HISS predicts that the (001) surface of HfTaGe [I4/mmm] (14.6 Å film) has a calculated band-gap energy of 0.00 eV. PET-OMat-S (machine-learned potential) predicts that a neutral Ta(Zr) center (site 3 of 3) in Zr₃TaWC₅ [Cm] (30-atom cell, from the pure elements) has a formation energy E_f of 0.50 eV. SevenNet-l3i5 (machine-learned potential) predicts that the (112̄0) surface of Mg₂Cd₃S₃Te₂ [R3m] (8.5 Å film) has an E_surf of 0.25 J m⁻². DFT (PBEsol) predicts that the (100) surface of CaMn2NP [Cmcm] (3.6 Å film) has a density of states within about 0.2 eV of the Fermi energy of 0.628 states/eV per atom, a spin polarization ratio near the Fermi energy of 1.07 % and a largest atomic spin magnetic moment of 1.690 μ_B.